Simulation summary

α-Zr
functional: r2SCAN meta-GGA
unscreened plasma energy of free electrons: 4.08 eV
least unscreened plasma energy over polarisations: 3.96 eV
lowest plasmon: 9.57 eV
plasmonic quality −ε1/ε2 at 633 nm: 0.15
sunlight absorbed by an opaque piece: 37 %
daylight through a 10 nm film: 15 %

BaTiTe3 in C2221
functional: r2SCAN+rVV10
unscreened plasma energy of free electrons: 1.53 eV
least unscreened plasma energy over polarisations: 1.04 eV
lowest plasmon: 0.72 eV
width of clear window above plasmon: 0.00 eV
sunlight absorbed by an opaque piece: 63 %
daylight through a 10 nm film: 42 %

Ca3Pd2Au2Ge4 in Immm
functional: r2SCAN meta-GGA
unscreened plasma energy of free electrons: 4.23 eV
least unscreened plasma energy over polarisations: 3.15 eV
lowest plasmon: 12.63 eV
plasmonic quality −ε1/ε2 at 633 nm: 0.47
sunlight absorbed by an opaque piece: 42 %
daylight through a 10 nm film: 46 %

GaAuU in P6₃/mmc
functional: r2SCAN meta-GGA
unscreened plasma energy of free electrons: 2.08 eV
lowest plasmon: 14.63 eV
sunlight absorbed by an opaque piece: 39 %
daylight through a 10 nm film: 16 %
mean interband ε2 from 800 to 2500 nm: 47

TiKS₂ in R3̄m
functional: r2SCAN meta-GGA
unscreened plasma energy of free electrons: 1.49 eV
least unscreened plasma energy over polarisations: 0.02 eV
lowest plasmon: 1.35 eV
width of clear window above plasmon: 0.82 eV
sunlight absorbed by an opaque piece: 74 %
daylight through a 10 nm film: 84 %

Pd3Pt2Zn3 in Immm
functional: r2SCAN meta-GGA
unscreened plasma energy of free electrons: 5.52 eV
least unscreened plasma energy over polarisations: 4.97 eV
plasmonic quality −ε1/ε2 at 633 nm: 0.34
sunlight absorbed by an opaque piece: 34 %
daylight through a 10 nm film: 23 %
width of hyperbolic range: 0.00 eV

Al₅CoV in P4/mmm
functional: r2SCAN meta-GGA
unscreened plasma energy of free electrons: 3.13 eV
least unscreened plasma energy over polarisations: 2.92 eV
lowest plasmon: 17.30 eV
sunlight absorbed by an opaque piece: 47 %
daylight through a 10 nm film: 26 %
width of hyperbolic range: 0.00 eV

Ag₃Cu₂Pd₄ in C2/m
functional: r2SCAN meta-GGA
unscreened plasma energy of free electrons: 5.84 eV
least unscreened plasma energy over polarisations: 5.53 eV
plasmonic quality −ε1/ε2 at 633 nm: 0.48
sunlight absorbed by an opaque piece: 35 %
daylight through a 10 nm film: 29 %
width of hyperbolic range: 0.00 eV

BiAu₂Cu₂ in P4/mbm
functional: r2SCAN meta-GGA
unscreened plasma energy of free electrons: 6.51 eV
least unscreened plasma energy over polarisations: 6.17 eV
lowest plasmon: 11.87 eV
plasmonic quality −ε1/ε2 at 633 nm: 0.44
sunlight absorbed by an opaque piece: 30 %
daylight through a 10 nm film: 19 %

Ta4GaC2As in P-6m2
functional: r2SCAN meta-GGA
unscreened plasma energy of free electrons: 4.63 eV
least unscreened plasma energy over polarisations: 2.50 eV
lowest plasmon: 21.86 eV
sunlight absorbed by an opaque piece: 44 %
daylight through a 10 nm film: 25 %
width of hyperbolic range: 0.10 eV

Ga₂Ni₈P in Immm
functional: r2SCAN meta-GGA
unscreened plasma energy of free electrons: 3.75 eV
least unscreened plasma energy over polarisations: 3.14 eV
lowest plasmon: 17.70 eV
plasmonic quality −ε1/ε2 at 633 nm: 0.39
sunlight absorbed by an opaque piece: 37 %
daylight through a 10 nm film: 29 %

AlScY₂ in P4/mmm
functional: r2SCAN meta-GGA
unscreened plasma energy of free electrons: 2.29 eV
least unscreened plasma energy over polarisations: 1.67 eV
lowest plasmon: 12.57 eV
plasmonic quality −ε1/ε2 at 633 nm: 0.45
sunlight absorbed by an opaque piece: 42 %
daylight through a 10 nm film: 31 %

Zr₂Sc₃Sb₃ in P6₃/mcm
functional: r2SCAN meta-GGA
unscreened plasma energy of free electrons: 3.04 eV
least unscreened plasma energy over polarisations: 2.57 eV
lowest plasmon: 16.32 eV
sunlight absorbed by an opaque piece: 50 %
daylight through a 10 nm film: 35 %
width of hyperbolic range: 0.00 eV

HfMnNi6 in P4/mmm
functional: r2SCAN meta-GGA
unscreened plasma energy of free electrons: 3.63 eV
least unscreened plasma energy over polarisations: 2.55 eV
lowest plasmon: 15.11 eV
sunlight absorbed by an opaque piece: 40 %
daylight through a 10 nm film: 14 %
width of hyperbolic range: 0.00 eV

YCu4Al in Cmmm
functional: r2SCAN meta-GGA
unscreened plasma energy of free electrons: 6.04 eV
least unscreened plasma energy over polarisations: 5.32 eV
lowest plasmon: 13.35 eV
plasmonic quality −ε1/ε2 at 633 nm: 1.5
sunlight absorbed by an opaque piece: 29 %
daylight through a 10 nm film: 47 %

Zr2RhAl in Amm2
functional: r2SCAN meta-GGA
unscreened plasma energy of free electrons: 3.36 eV
least unscreened plasma energy over polarisations: 2.64 eV
lowest plasmon: 14.46 eV
plasmonic quality −ε1/ε2 at 633 nm: 0.24
sunlight absorbed by an opaque piece: 39 %
daylight through a 10 nm film: 23 %